Calculated properties

According to HSE06-D3(BJ)//r2SCAN+rVV10, the etch step (*O)3SiBr + HF(g) → (*O)3SiF + HBr(g) (HF replacing Br) on α-cristobalite SiO2(101) with 4.9 single silanols per nm² (1.63 nm² cell) (remark: not checked against measurements) has an energy of adsorption before reaction (negative = favourable) of -0.58 eV.